Simulation summary

A Co substitutional on Y in YAG (Y3Al5O12) (space group Ia-3d) was studied in r²SCAN (remark: this charge state isn't settled), where its nearest-neighbour Co–O distance, charge state +3 equals 1.87 angstrom, its Co dopant offset from the lattice site at q = +3 equals 0.72 angstrom, its nearest-neighbour Co–O distance, charge state +2 equals 1.91 angstrom, its Co dopant offset from the lattice site at q = +2 equals 0.68 angstrom, its nearest-neighbour Co–O distance, charge state +1 equals 2.04 angstrom and its Co dopant offset from the lattice site at q = +1 equals 0.42 angstrom.